First-principles data

r2SCAN predicts that BaPb4Te5 in Immm has an atomic volume of 36.8 A^3/atom.